(110) CaMg(AsO₄)F surface (C2/c), O-terminated, with CaAsO beneath, from the bulk band edges | DFT-HSE06 | E_vac − E_CBM: 2.33 eV
Mg2SiO4 (Cmc21), Mg vacancy, site 4a at 0 0.36 0.17, in the growth that favours it most | r2SCAN with HSE06 band edges | defect formation energy at the valence band maximum (q = +2): 1.79 eV | defect formation energy at the valence band maximum (q = -1): 3.95 eV | defect formation energy at the valence band maximum (q = -2): 5.97 eV
zincospiroffite (Zn₂Te₃O₈), Li-for-Zn substitution (Li_Zn), in the growth environment that most promotes this defect | r2SCAN with HSE06 band edges (remark: further charges may be stable) | midgap formation energy: -0.09 eV
CuAuSe₄ (P2₁/m), Cu vacancy (V_Cu), in the growth environment that most promotes this defect | r2SCAN with HSE06 band edges | defect formation energy at the valence band maximum (q = 0): 0.69 eV | defect formation energy at the valence band maximum (q = -1): 0.72 eV
MgZn3O4 (Cm), Zn on Mg's site, in the growth that favours it most | r2SCAN with HSE06 band edges (remark: Its formation energy is below zero at every Fermi level, so either the crystal takes up this defect in bulk, or a competing phase that would limit it isn't listed) | midgap formation energy: -0.11 eV
C₂₀H₁₄O₂ (P1̄), O vacancy (V_O) | DFT-HSE06 | donor level (+/0) above E_v: 1.29 eV | donor ionization energy (+/0): 2.29 eV
Ag₂₅Bi₃O₁₈ (P3̄), C-for-O substitution (C_O), 6g site (0.08, 0.17, 0.7), chemical potentials set by the decomposition products | r2SCAN with HSE06 band edges (remark: further charges may be stable) | defect formation energy at the valence band maximum (q = +2): 4.86 eV
m-hafnium dioxide, complex of a C-for-O substitution and a F interstitial (C_O–Fᵢ) | PBE0 (remark: C_O–F_i can rearrange into a lower defect; F_i can rearrange into a lower defect) | binding energy E_b for C_O⁺ + Fᵢ⁻ → (C_O-Fᵢ)⁰ (positive means attraction): 1.84 eV | binding energy E_b for C_O²⁻ + Fᵢ⁻ → (C_O-Fᵢ)³⁻ (positive means attraction): -0.17 eV